one W atom adsorbed on 2% biaxially tensile-strained free-standing pristine graphene by r2SCAN+rVV10 (remark: this method missed its lab check) -> maximum binding energy over all sites, relative to the free atom (positive = bound) 0.71 eV, relative energy of the permeation transition state (reference: isolated atom) 4.27 eV, lowest-energy-site energy with respect to bulk tungsten 7.65 eV, energy of the penetration transition state referenced to bulk W 12.63 eV